[PBE0-D3(BJ)] gas-phase reaction Al(CH3)Br2 → Al(CH3)Br + Br (remark: not checked against measurements): reaction enthalpy at 298 K = 413.3 kJ/mol, reaction entropy at 298 K and 1 bar = 141 J/(mol K)
[r2SCAN+rVV10//rev-vdW-DF2] SiBr₂I₂ bound to the Si-terminated (210) face of HfSi (unit cell with b < c < a) (remark: the same calculation in rev-vdW-DF2 missed its lab check on binding energies; an adsorbate has partly split; some starts fell apart, so it may be short-lived): adsorption free energy in the harmonic approximation at 200 °C and 10 Pa = -1.73 eV, adsorption free energy in the harmonic approximation at 300 °C and 10 Pa = -1.47 eV, adsorption free energy in the harmonic approximation at 400 °C and 10 Pa = -1.22 eV
[BEEF-vdW on rev-vdW-DF2 geometries] bare monoclinic HfO2(001), ordered monolayer of the amine C6H7N (R-NH2 → RNH2*, R = phenyl) (remark: this kind of calculation missed its lab check; at one density or more, includes a rearrangement of the surface): optimal packing density in terms of energy per molecule, comparing 2.53 and 3.79 = 2.53 molecules/nm²
[r2SCAN+rVV10] polar o-phase (Pca21) ZrO₂ (100) film with 6 layers of metal ions and vacuum on both sides, c as polar axis, both surfaces N-substituted, each with 1 × 2 N replacing 1 × 3 O per 26 Å² (remark: not checked against measurements; the k-mesh can miss a band edge): electron affinity χ referenced to the bulk CBM on the side with the higher vacuum level = 3.19 eV, electron affinity E_vac − EC (bulk EC, lower of the two faces' vacuum levels) = 3.15 eV
[rev-vdW-DF2] Ti(CH3CH(CH3)O)2N adsorbed on N/Ti-terminated TiN(100): net Bader charge of the adsorbate = -0.77 e, Δφ on adsorption at 1.34 nm² per adsorbate = -0.14 eV, highest unscaled harmonic adsorbate frequency ω_max = 3010 cm⁻¹
[harmonic transition-state theory on optB88-vdW//rev-vdW-DF2] the reaction Al(acac)I2* → Al(acac)I* + I* on Al/Rh-terminated RhAl(110), acac: acetylacetonate (remark: the same calculation in rev-vdW-DF2 missed its lab check on barriers; an adsorbate has partly split; the barrier may be too low, as DFT didn't follow the whole path): log10 k_fwd (s⁻¹) at 200 °C = 11.3, log10 k_fwd (s⁻¹) at 300 °C = 11.5, log10 k_fwd (s⁻¹) at 400 °C = 11.6
[optB88-vdW//rev-vdW-DF2] the reaction C2H2* → 2 CH* on Cu(111) (remark: not checked against measurements): energy change of the surface reaction, each species adsorbed on its own = 1.81 eV
[r2SCAN+rVV10//rev-vdW-DF2] CH₃NCH₂ on Mo(111) (remark: the same calculation in rev-vdW-DF2 missed its lab check): adsorption energy (negative values indicate binding) = -2.57 eV, reaction energy to form it from the gases CH₄, NH₃ and H₂ = 0.92 eV